Simulation summary

Compound, Symmetry, Method, Result, expt.
CuCdO2, I4/mcm, r2SCAN+U, density 7.26 g cm⁻³; energy relative to the most stable decomposition products 93 meV per atom, -
Ca3SiSe5, Pbcm, r2SCAN, density 3.63 g cm⁻³; energy of cohesion 4.32 eV per atom, -
YMnTe3, Pnma, r2SCAN+rVV10, formation enthalpy -1.03 eV per atom, -
AlTaO4, I41md, HSE06, calculated direct gap E_g^dir 4.35 eV; density 7.32 g cm⁻³; energy relative to the most stable decomposition products 52 meV per atom, "AlTaO4 (alumotantite, Pbcn): density 7.47 g/cm³"
LaCr3As3, "Pnma, No. 62", r2SCAN+rVV10, formation enthalpy -0.65 eV per atom, -
LaCoNiIr3 (11-22) surface, "P-6m2, No. 187", r2SCAN, surface energy γ 2.23 J/m2, -
VAs2O6, "P1, No. 1", r2SCAN+U, density 5.38 g cm⁻³; energy relative to the most stable decomposition products 109 meV per atom, -
CaCr2Bi2, "I4/mmm, No. 139", r2SCAN, density 7.46 g cm⁻³; energy relative to the most stable decomposition products 170 meV per atom; energy of cohesion 2.93 eV per atom; N(E_F) 0.66 per eV per atom, -
Ir3O5, Pmma, r2SCAN, average volume per atom 11.2 Å³ per atom, -
PbTiO4, Pca21, r2SCAN+rVV10, formation enthalpy -2.18 eV per atom, -
MnCoGe4, I4/m, r2SCAN, formation enthalpy 0.04 eV per atom, -
SrCe2Se4 (100) surface, "I-42d, No. 122", r2SCAN, surface energy γ 0.68 J/m2, -